First-principles data

We ran PW91 on a hexagonal Rb3Sb(0001) slab (P63/mmc, No. 194) (t_film = 16.7 Å) and found that its ionization energy is 1.2 eV. In the lab, Rb3Sb (P63/mmc) shows an ionisation energy of 2.2 eV (film, effective photoemission threshold of photocathode).